First-principles data

[LAK on r2SCAN geometries] GaN in the P63mc structure containing 6.1×10²⁰ tin impurities per cubic centimeter on 1.39% of the nitrogen lattice positions, periodic neutral impurities, r2SCAN lattice of the undoped host, spin-orbit coupling neglected (remark: not checked against measurements): shift of the lowest majority-spin VBM-derived level upon doping = -0.057 eV, weight of the valence band maximum (VBM) state in its lowest split level, majority spin = 82 %, doping-induced shift of the second-lowest level of the split valence band edge (majority spin) = 1.219 eV, majority-spin spectral weight carried by the second-lowest level arising from the splitting of the valence band maximum (VBM) = 8 %
[DFT-HSE06] zinc-blende GaP in F-43m, Mn on Ga's site, net spin 4 μB at charge 0 and 5 μB at charge -1: ΔQ (0/-1) = 1.30 amu^½ Å, max. atomic displacement, 0/-1 = 0.05 angstrom
[r2SCAN+rVV10] OH/H-terminated Si₀.₅Ge₀.₅(100) (OH on Si and H on Ge of each dimer, alternating sides along the row), Cl atom (bonded to B; one of 3 alike) of intact adsorbed BCl3, surface coverage 0.82 nm⁻² (remark: one random arrangement of the alloy): Cl–B bond length = 1.84 angstrom, height above the topmost non-hydrogen atom of the adsorbate-free surface = 0.3 angstrom
[DFT-r2SCAN] monoclinic ZrO2 in P21/c, C on O's site next to Ga on Zr's site, charge +2, at a 3-fold site of O, C1 symmetry, atom: the defect's C, with 2 O, 1 Ga and 1 Zr as neighbours: largest eigenvalue of the on-site force-constant matrix (all other atoms held fixed) = 47.0 eV/Å², on-site force constant along the intermediate principal axis (all other atoms fixed) = 41.1 eV/Å², on-site force constant along the softest direction (all other atoms fixed) = 8.35 eV/Å²
[rev-vdW-DF2 with HSE06 band edges] tetragonal BaTiO₃ in No. 99, Ar interstitial defect (Arᵢ), using elemental reference phases for the atomic chemical potentials (remark: the perfect host is probably unstable at 0 K; a lower state may be missing; the guest may have taken a host atom's site; not checked against measurements): defect formation energy with EF halfway between the VBM and CBM = 6.38 eV, ground-state defect charge for EF − EV = Eg/2 = 2 e
[LAK on r2SCAN geometries] amorphous Ga₂O₃, O atom (bonded to 3 Ga; 1.82 Å from the defect) at an O vacancy (charge +2; the missing O was bonded to 3 Ga; nearest metals Ga at 1.7 Å, Ga at 2.1 Å, Ga at 2.8 Å, Ga at 3.1 Å and Ga at 3.6 Å) (remark: such values missed their lab check; a learned potential made the glass; includes a lasting rearrangement of the glass): ¹⁷O QCC (C_Q) = 6.25 MHz
[r2SCAN+rVV10] pristine AlN(101̄0), reaction NH2N(CH3)2(g) → NH2* + N(CH3)2* (dissociative adsorption; NH2 goes to the N atom and N(CH3)2 to the Al atom) at two top atoms that face each other across a trough (bare Al and bare N), A_cell = 1.23 nm²: N–N separation in the transition state (bond formed in the reaction) = 1.93 angstrom, TS bond length of the new N-Al bond = 1.95 angstrom, N-N distance at the transition state (a bond that the reaction breaks) = 2.07 Å, lower bound on the magnitude of the unstable-mode frequency at the transition state = 330 cm^-1
[ωB97M(2) with measured sublimation enthalpies] reaction CoCp2(g) → Co(s) + 5/3 C6H6(g) (remark: the same calculation in ωB97M-V missed its lab check): heat of reaction at 298 K (ΔH) = -0.42 eV
[DFT-r2SCAN] InP in No. 216, Ni substituting for In at the P core of the full 60° dislocation, Burgers vector 1/2⟨110⟩, line along ⟨110⟩, glide plane (111), core structure: glide set, with a 5/7 ring and a single period, one defect per 16.7 Å of line: dNN(Ni) at the dislocation core, q = +1 = 2.28 angstrom, q_Löwdin(Ni) at the dislocation core, defect charge q = +1 = 0.78 e, Hirshfeld-projected atomic moment of nickel at the dislocation core for defect charge +1 = 1.18 μ_B, distance of the lowest-energy site from the dislocation core centre, charge state +1 = 2.4 angstrom, excess Voronoi volume, in the undecorated dislocation core, of the lowest-energy site for defect charge +1 = -2.5 %
[DFT-HSE06] HfO₂ in No. 29, C–C defect pair (C_O–C_O), charge +1, spin 1/2, on the O site with 4 Hf at a mean 2.18 Å and the O site with 4 Hf at a mean 2.18 Å, about C1 symmetry, nucleus: Hf with 6 O at 2.02 to 2.26 Å and 1 C at 2.43 Å, 2.43 Å from the atom with the most spin (remark: hardly checked against measurements for such a metal; the electron may be partly the host's own; the orbital term is left out, and may be large; the isotropic part lacks core polarization): ¹⁷⁷Hf principal hyperfine coupling constant (smallest in magnitude) = -11.3 MHz, ¹⁷⁷Hf A-tensor eigenvalue of intermediate magnitude = -12.0 MHz, principal component of A(¹⁷⁷Hf) with the largest absolute value = -13.2 MHz
[PBEsol + Landauer transport] F-doped Σ17(530)[001] symmetric tilt grain boundary in bcc Mo, solute in interstitial positions, 1.15 per nm² of boundary area (remark: the same calculation in r2SCAN missed its lab check on pure metals' clean boundaries; may not be converged): ΔγGB (specific resistance change from the clean GB) = 0.081 fΩ m², area-specific resistance = 0.892 fΩ m², ⟨R⟩, average electron reflection probability = 52.4 %, Landauer G/A = 0.5877 ×10¹⁵ S/m²
[HSE06 on r2SCAN geometries] a-Ga-Zn-O (cation ratio Ga:Zn = 2:1), Ga atom (bonded to 4 O; 3.99 Å from the defect) at interstitial H (charge -1; as H on metal; nearest metals Ga at 1.6 Å, Ga at 2.5 Å, Ga at 2.9 Å, Ga at 3.0 Å and Ga at 3.2 Å) (remark: such values missed their lab check; a learned potential made the glass; usually not the lowest form at this charge): ⁷¹Ga C_Q = 14.2 MHz
[r2SCAN+rVV10] rutile TiO₂ codoped with 1 La_Ti and 1 Sb_Ti per 16 f.u., relaxed to zero stress, lowest-energy configuration sampled, SG P1 (remark: not checked against measurements; the rutile cell is partly reconstructed; the rutile cell can't hold a distortion that may lower it): proportion of the valence band edge derived from oxygen states = 0.98, Ti contribution to the conduction band minimum = 0.88, O contribution to the conduction band minimum = 0.09
[DD-PBE0 on HSE06 geometries] diamond cubic Si, Sb–Se defect pair (Sb_Si–Se_Si), charge 0, spin 1/2, about C3v symmetry, nucleus: Si with 4 Si at 2.34 to 2.36 Å, 5.79 Å from the atom with the most spin, mean of 3 alike (remark: probably depends on the cell's size): local spin population from Voronoi analysis = 0.006 electrons
[HSE06 on r2SCAN geometries] amorphous InGaZnO_x (In/Ga/Zn molar ratio 3/2/1), In atom (bonded to 6 O at 2.09 to 2.36 Å) (the higher in coupling of 2 such), defect-free, melt-quenched sample 5 (remark: such values missed their lab check, which had only other elements; a learned potential made the glass): quadrupole coupling constant C_Q of ¹¹⁵In = -223 MHz
[transition-state theory on rev-vdW-DF2//r2SCAN+rVV10] α-cristobalite SiO₂(101) at a hydroxyl coverage of 4.9 nm⁻² (one OH per silanol Si), reaction O-WCl5* + NH3 → O-WCl4(NH2)* + HCl (co-reactant's ligand exchange; following O-H* + WCl6 → O-WCl5* + HCl; the grafted W is bonded to one O of the surface), A_cell = 1.63 nm² (remark: r2SCAN+rVV10 missed its lab check on barriers): log_10 k(300 °C) for barrier crossing by the adsorbed reactant (k in s⁻¹) = 2.8, log_10 k(400 °C) for barrier crossing by the adsorbed reactant (k in s⁻¹) = 4.2
[rev-vdW-DF2] β-Si₃N₄(0001) with 6.0 NH₂/nm² and 6.0 NH/nm², band of the symmetric N-H stretch of weakly hydrogen-bonded NH2 bonded to Si (3 modes per cell) at the reacting site before the step N-H* + SiPh(OMe)3 → N-SiPh(OMe)2* + MeOH, 1.5 nm² per periodic cell (remark: such values missed their lab check in r2SCAN+rVV10): mean harmonic wavenumber weighted by IR intensity = 3391 cm^-1
[ωB97X-D3(BJ)] gaseous Co(acac)(CO), name: (acetylacetonato)(carbonyl)cobalt: net atomic charge of cobalt in the Hirshfeld scheme = 0.26 e, net charge on the acac moiety from Hirshfeld population analysis = -0.26 e, charge on the carbonyl ligand from Hirshfeld population analysis = -0.01 e, unpaired spin population on cobalt from Hirshfeld analysis = 2.00, Hirshfeld spin population of the pentane-2,4-dionato ligand = 0.08, Hirshfeld spin on the bound CO = -0.07
[G0W0@ωB97X-D3(BJ)//ωB97X-D3(BJ)] gaseous SiH3(StBu), name: (tert-butanethiolato)silane: ionization energy of occupied level 7, counted from the highest, degenerate levels grouped = 13.4 eV, ionization energy of occupied level 8, counted from the highest, degenerate levels grouped = 14.2 eV, ionization energy of occupied level 9, counted from the highest, degenerate levels grouped = 15.5 eV, ionization energy of occupied level 10, counted from the highest, degenerate levels grouped = 15.7 eV, ionization energy of occupied level 11, counted from the highest, degenerate levels grouped = 17.2 eV, ionization energy of occupied level 12, counted from the highest, degenerate levels grouped = 18.6 eV
[HSE06 on r2SCAN geometries] a-In-Zn-O (cation ratio In:Zn = 1:3), O atom (bonded to 1 In and 3 Zn; 3.45 Å from the defect) at an O vacancy with one H 3.9 Å away (charge -1; as H on metal; the missing O was bonded to 1 In and 3 Zn; the metals nearest to the vacant site are Zn at 1.5 Å, Zn at 1.7 Å, Zn at 1.8 Å, Zn at 2.6 Å and Zn at 2.9 Å) (remark: such values missed their lab check; a learned potential made the glass; metals trap two of the electrons, and in HSE06 such forms are almost never as stable as charge +1): ¹⁷O QCC (C_Q) = -3.73 MHz
[r2SCAN+rVV10 on rescaled rev-vdW-DF2 geometries] one rhodium atom incorporated substitutionally on the tantalum sublattice 3.3 Å beneath the epsilon-TaN(101̄1) surface terminated by nitrogen (remark: the same calculation in rev-vdW-DF2 missed its lab check on pure metals): formation energy of substitutional Rh on the Ta site (referenced to the elemental solids) = 3.27 eV
[rev-vdW-DF2] surface reaction SiHCl₃* → SiHCl₂* + Cl* on silicon-terminated tetragonal WSi₂(112) precovered with 4.8 CH₃/nm², slab cell with a surface area of 1.24 nm² (remark: not checked against measurements; the surface itself rearranges; the layer rearranges into a higher form than its reference, and a lower one may exist): surface reaction energy ΔE, each adsorbate in its own cell = 0.31 eV
[r2SCAN+rVV10 on rev-vdW-DF2 geometries] alpha-phase Al₂O₃ with a clean exposed (11̄02) plane, ordered monolayer of the amine C12H27N (R-NH2 → RNH2*, R = dodecyl), 2.74 molecules/nm², 2 per cell (remark: this kind of calculation missed its lab check; such changes were mostly too negative): change in work function after coating, taken as the vacuum-level step with band bending neglected = -2.05 eV
[DFT-r2SCAN] TaAl3 in I4/mmm, D022 structure, under a constant hydrostatic tension of 2 GPa, in tension along [001], other stresses relaxed, stress and strain counted from the hydrostatic state (remark: past the first instability in r2SCAN): transverse strain perpendicular to the loading direction and to [100] at 15% tensile strain = -1.2 %, transverse strain perpendicular to the loading direction and to [100] at 17.5% tensile strain = -1.3 %, transverse strain perpendicular to the loading direction and to [100] at 20% tensile strain = -1.5 %, transverse strain perpendicular to the loading direction and to [100] at 22.5% tensile strain = -1.6 %, transverse strain perpendicular to the loading direction and to [100] at 25% tensile strain = -1.6 %, transverse strain perpendicular to the loading direction and to [100] at 27.5% tensile strain = -1.7 %
[PBEsol ΔSCF on r2SCAN geometries] orthorhombic Hf0.5Zr0.5O2 between TiN(111) electrodes, O atom (bonded to 3 Ti at 2.06 to 2.54 Å and 2 Hf at 2.17 to 2.27 Å; 2.6 Å from the defect's centre; 1.5 Å outside the electrode's outer plane that the polarization points away from) at interstitial H (1.8 Å into the orthorhombic Hf0.5Zr0.5O2 from the electrode's outer plane that the polarization points away from) in a stack (remark: atoms' shifts narrowly missed their lab check; one small model of the interface; the stack's own moments are left out; the oxide's binding energies are probably too high): O 1s BE (vs. EF, calibrated to one measured line) = 531.28 eV
[r2SCAN ΔSCF on r2SCAN+rVV10 geometries] a-Ta₂O₅ with OH coverage of 4.7 nm⁻², surface O atom (bonded to 2 Ta, and to Ta of the adsorbate; 1.9 Å below the adsorbate-free surface's top heavy atom) beside the adsorbed product of the step O-Ta(NMe2)4* + H2O → O-Ta(NMe2)3(OH)* + HNMe2 (earlier: Ta(NMe2)5 binds at O-H and loses NMe2 as HNMe2), surface coverage 0.79 nm⁻² (remark: its lab check passed, but had no case like this; one small patch, and a learned potential made the glass; the surface is metastable, as it has a lower form; the product may have lower forms): BE(O 1s) relative to E_vac of the surface prior to adsorption (single-line experimental calibration) = 535.21 eV, EB(O 1s) − EB(substrate O 1s) = -0.02 eV, initial-state contribution to the substrate-referenced oxygen 1s binding-energy shift = -0.06 eV, final-state contribution to the O 1s core-level shift relative to the substrate peak = 0.04 eV
[DFT-HSE06] B1 MgO, Ga–H defect pair (Ga_Mg–Hᵢ), charge +1, spin 1/2, about C4v symmetry, nucleus: Mg with 6 O at 2.04 to 2.20 Å and 1 H at 2.28 Å, 2.28 Å from the atom with the most spin, mean of 4 alike (remark: this charge is never the stable one; the isotropic part lacks core polarization): ²⁵Mg HFC principal component Aii (smallest in magnitude) = 0.22 MHz, intermediate-magnitude principal value of the ²⁵Mg hyperfine tensor = 0.64 MHz, ²⁵Mg HFC principal component Aii (largest in magnitude) = 0.72 MHz
[HSE06 on r2SCAN geometries] a-Ga-Zn-O (cation ratio Ga:Zn = 1:2), O atom (bonded to 1 Ga and 3 Zn; 2.94 Å from the defect) at an O vacancy holding one H (charge +1; as H on metal; the missing O was bonded to 1 Ga and 3 Zn; nearest metals Zn at 1.7 Å, Zn at 2.3 Å, Zn at 2.5 Å, Zn at 2.6 Å and Ga at 3.3 Å) (remark: such values missed their lab check; a learned potential made the glass; includes a lasting rearrangement of the glass): ¹⁷O QCC (C_Q) = -0.74 MHz
[rev-vdW-DF2] bare rutile SnO₂(110), ordered monolayer of the sulfonic acid C10H5F17O3S (R-SO3H → RSO3* + H*, R = 1H,1H,2H,2H-perfluorodecyl, H* on a surface anion), 2.33 molecules/nm², 1 per cell (remark: sensitive to the slab's thickness): gauche defect count of the molecular tails = 0 per cell, mean number of adsorbate–substrate bonds = 2 per molecule, bond length ⟨r(O_mol–Sn_surf)⟩ = 2.22 angstrom
[DFT-r2SCAN] Mo substituting for Ni at the Σ5 (310)[001] symmetric tilt grain boundary in fluorite NiSi2, one solute atom per 0.92 nm² (remark: not checked against measurements; the solute relaxes over 1 Å off that site): minimum segregation energy over all sites, relative to a substitutional site in bulk NiSi₂ (negative if bound) = -0.96 eV
[harmonic transition-state theory on RPBE//rev-vdW-DF2] reaction Al(Cp)* → Al* + (Cp)* on Al-terminated NiAl(100) (remark: an adsorbate's ring lies on the surface, and has nearly left its metal; the barrier may be far too high, as the path may not begin at the reactant's lowest pose): decadic logarithm of the forward rate coefficient in s⁻¹ at 200 °C = 7.8, decadic logarithm of the forward rate coefficient in s⁻¹ at 300 °C = 8.8, decadic logarithm of the forward rate coefficient in s⁻¹ at 400 °C = 9.5
[DFT-PBEsol] diamond-cubic Ge, P-vacancy complex (P_Ge–Va_Ge), at the measured lattice, charge -3, C3v symmetry, local vibrational mode: the only one, 2-fold degenerate: harmonic wavenumber for a supercell of 64 lattice sites with single-k-point sampling = 326 cm^-1